Calculations on La2Ni4GaSb3 (P-4m2) with r2SCAN yield a La-5d N(EF) per eV per La atom of 0.50, a La-4f N(EF) per eV per La atom of 0.092, a Ni-3d N(EF) per eV per Ni atom of 0.50, a Ga-4s N(EF) per eV per Ga atom of 0.071, a Ga-4p N(EF) per eV per Ga atom of 0.30 and a Sb-5s N(EF) per eV per Sb atom of 0.026.